First-principles data

When BaRuTeO₆ (space group P312, no. 149) is calculated with r²SCAN, the mean Bader basin volume (Ba) is 26.0 Å³, the mean Bader basin volume (Ru) is 11.1 Å³, the mean Bader basin volume (Te) is 9.0 Å³ and the mean Bader basin volume (O) is 15.3 Å³.

We ran r²SCAN on URuB₄ (space group Cmmm, no. 65) and found that its bulk modulus is 237 GPa.

We ran r²SCAN on Mn₅Fe₂ (space group C2/c, no. 15) and found that its volume is 13.3 Å³ per atom.

We ran r2SCAN+U+rVV10 on Tl3FeCl5 (space group I422) and found that its field gradient Vzz (Fe) is 19.7 ×10²¹ V/m² and its field gradient's asymmetry (Fe) is 0.20.

We ran r²SCAN on ScVRh₄Ga₂ (space group P4/mmm, no. 123) and found that its nearest neighbours (Rh–Ga) is 2.62 Å, its nearest neighbours (V–Rh) is 2.62 Å and its nearest neighbours (Sc–Rh) is 2.67 Å.

We ran r²SCAN on CaGaSn (space group P3m1, no. 156) and found that its volume is 26.1 Å³ per atom.

When Li3Mg2NpO6 (space group C2/m) is calculated with r²SCAN, the nearest neighbours (Li–O) is 2.05 Å, the nearest neighbours (Np–O) is 2.06 Å and the nearest neighbours (Mg–O) is 2.08 Å.

We ran r2SCAN+U on Ca₂LaMoO₆ (space group P2₁/c, no. 14) and found that its hole mass (at 13° from c) is 2.2 m_e, its hole mass (along b) is 2.3 m_e and its hole mass (at 13° from the normal to the bc plane) is 4.8 m_e.

We ran r2SCAN+U+rVV10 on FeAuI4 (space group I-4) and found that its field gradient Vzz (Fe) is 2.03 ×10²¹ V/m², its field gradient's asymmetry (Fe) is 0.00, its field gradient Vzz (I) is -34.1 ×10²¹ V/m², its field gradient's asymmetry (I) is 0.71, its quadrupole coupling size (I) is 568 MHz and its highest NQR line (I) is 157 MHz.

When TlVSbCl6 (space group P312) is calculated with r2SCAN+U+rVV10 shifted to the HSE06 gap, the refractive index at 589 nm (across c) is 2.09 and the refractive index at 589 nm (along c) is 2.06.

When Sr4Mg3Ga (space group P4/mmm) is calculated with r²SCAN, the nearest neighbours (Sr–Ga) is 3.40 Å and the nearest neighbours (Sr–Mg) is 3.60 Å.

When NaPr₂IrO₆ (space group P2₁/c, no. 14) is calculated with r²SCAN, the elastic constant (C46) is -1.9 GPa.

We ran r²SCAN on LaSbF₈ (space group P2₁/m, no. 11) and found that its electron effective mass is 1.10 electron masses.

When YFeO3 (space group R-3c) is calculated with r2SCAN+U, the nearest neighbours (Fe–O) is 1.99 Å and the nearest neighbours (Y–O) is 2.21 Å.

When Ca2Zn4GaGe3 (space group P-4m2) is calculated with r²SCAN, the permittivity at 633 nm (ε1) is 8.0 and the permittivity at 633 nm (ε2) is 21.

We ran r2SCAN+U+rVV10 on CoC₄O₄·6H₂O (space group P2₁/c, no. 14) and found that its nearest neighbours (H–O) is 0.98 Å, its nearest neighbours (C–C) is 1.21 Å, its nearest neighbours (C–O) is 1.25 Å and its nearest neighbours (Co–O) is 2.08 Å.